DFT results

When Cl substituting for Si at the coincidence interface of Si-terminated CoSi2(111) with Ta-terminated WC-type TaN(0001) (one solute atom per 0.86 nm², matched at 7:12 surface cells, rotated by 10.9°, TaN strained by -2.2% and -2.2%) is calculated with r2SCAN (remark: not checked against measurements; an idealized interface, with no sites tried inside the TaN; the conductor would break within itself first), the E_seg^FS, substitutional solute from bulk CoSi2 to the CoSi2 fracture surface (negative = bound) is -3.52 eV.